{"compound": "Nb1 Rh1 Sb1 (110)", "space_group": "F-43m", "system": "4.3 Å thin film", "method": "HSE06", "net magnetic moment [μB/atom]": 0.3}
{"compound": "Mn2AuN", "space_group": "R-3m", "system": "(11-20) surface, 4.3 Å film", "method": "PBEsol+SOC", "remark": "doubtful", "net magnetic moment [μB/atom]": 1.0}
{"compound": "EuHg", "space_group": "Pm-3m", "system": "(110) surface, 13.4 Å film", "method": "HISS", "net magnetic moment [μB/atom]": 3.6}
{"compound": "Mn4Al3Zn", "space_group": "Im-3m", "method": "LDA", "net magnetic moment [μB/atom]": 1.0}